Calculated properties

When Ta₂NbMo₅ in I4/mmm is calculated with HSE12s, the density of states within about 0.2 eV of the Fermi level is 0.449 states/eV per atom. We ran optB86b-vdW on CaCuO2 in Cmmm and found that its density of states within about 0.2 eV of the Fermi level is 0.233 states/eV per atom. We ran hybrid DFT (HSE06) on a Ca₃Mg₂In₃(010) slab in Immm (thickness t = 9.8 Å) and found that its density of states within about 0.2 eV of the Fermi level is 0.386 states/eV per atom. When a Ti₂Pd₃Ag(101) slab in P4/mmm (thickness t = 11.0 Å) is calculated with hybrid DFT (HSE06), the density of states within about 0.2 eV of the Fermi level is 0.478 states/eV per atom. We ran HSE12s on the (010) surface of TiSi in Cmcm (18.6 Å film) and found that its density of states within about 0.2 eV of the Fermi level is 0.515 states/eV per atom. We ran hybrid DFT (HSE06) on a Sc₄Ag₂InAl(101̄0) slab in R3̄m (thickness t = 4.2 Å) and found that its density of states within about 0.2 eV of the Fermi level is 0.846 states/eV per atom. We ran DFT (r2SCAN) on a Ba₂SnBi₂(010) slab in Immm (thickness t = 11.1 Å) and found that its density of states within about 0.2 eV of the Fermi level is 0.529 states/eV per atom. We ran DFT (LDA) on Co₃Zn in P6̄m2 and found that its density of states within about 0.2 eV of the Fermi level is 1.047 states/eV per atom, its mean Fermi velocity is 2.467 10⁵ m/s, its spin polarisation near the Fermi level is -45.53 % and its largest spin moment on one atom is 1.478 μB. We ran DFT (r2SCAN) on a Ni₂AuInSb(112̄0) slab in P3m1 (thickness t = 8.5 Å) and found that its density of states within about 0.2 eV of the Fermi level is 0.522 states/eV per atom. When the (001) surface of RuGeSi in P4/nmm (16.1 Å film) is calculated with DFT (r2SCAN), the density of states within about 0.2 eV of the Fermi level is 0.381 states/eV per atom. When RuNi₃Al₄ in P4/mmm is calculated with r2SCAN+rVV10, the density of states within about 0.2 eV of the Fermi level is 0.432 states/eV per atom. We ran DFT-PBEsol on a LaYNi₄Sn₂(112̄0) slab in P6̄m2 (thickness t = 8.7 Å) and found that its density of states within about 0.2 eV of the Fermi level is 0.723 states/eV per atom. When an Y₅Ru₄Ni(110) slab in P4/mmm (thickness t = 4.8 Å) is calculated with hybrid DFT (HSE06) (remark: doubtful), the density of states within about 0.2 eV of the Fermi level is 0.475 states/eV per atom. We ran DFT-PBEsol on a film with its surfaces parallel to the (0001) planes of TaRh₃ (t ≈ 11 Å, outermost Rh atoms replaced with Cu) and found that its density of states within about 0.2 eV of the Fermi level is 0.542 states/eV per atom. When a free-standing 2D crystal of 2×2×2 charge-density-wave titanium diselenide (2-layer-thick film) is calculated with rev-vdW-DF2, the density of states within about 0.2 eV of the Fermi level is 0.190 states/eV per atom. We ran hybrid DFT (HSE06) on a film with its surfaces parallel to the (100) planes of NbPt (t ≈ 9 Å, outermost Nb atoms replaced with Ti) and found that its density of states within about 0.2 eV of the Fermi level is 0.818 states/eV per atom.